Computed values

When a (20-3)-oriented surface of monoclinic Dy3U2Ru4 (space group #12) is calculated with r2SCAN meta-GGA, the surface energy γ is 1.25 J/m^2.

We ran r²SCAN+rVV10 on orthorhombic Ca3Cu11 (space group #71) and found that its magnetic moment per atom is 0.00 μB/atom.